amorphous HfO2 on monolayer WS2, O dangling bond (backed by three Hf) (charge -1; 2.0 Å into the amorphous HfO2 from the interface; nearest its centre are O at 0.0 Å, Hf at 2.2 Å and Hf at 2.2 Å) in a stack / PBEsol on HSE06+D3(BJ) geometries (remark: atoms' shifts narrowly missed their lab check; one small model of the interface) / initial-state S 2p XPS shift produced by the defect at a single atomic site 3.8 Å from its center: -0.23 eV